Crystal & Method & R_B–Cl (reacting bond in reactant 1) [Å] & Mayer bond order of the reacting B-Cl bond in the first reactant & Hirshfeld atomic charge on boron in reactant 1 [e] & Length of the reacting H–O bond in the second reactant [Å] & Mayer bond order of the second reactant's reacting hydrogen–oxygen bond \\
\hline
reaction of BCl2OCH3 with CH3OH to form BCl(OCH3)2 and HCl in the gas phase & ωB97X-D3(BJ) & 1.76 & 1.24 & 0.21 & 0.96 & 0.98 \\